Calculated properties

At the r²SCAN level, TiIr in P4/mmm shows an average Ir 4f7/2 screening shift of 0.14 eV.